BaLa2Cr2O7 (I4/mmm, No. 139) by r2SCAN+U -> gap slope with pressure -28.3 meV/GPa, calculated gap slope with log volume 4.68 eV, calculated least direct gap slope with log volume 4.58 eV, log moment slope with log volume 0.26, hydrostatic bulk modulus 165 GPa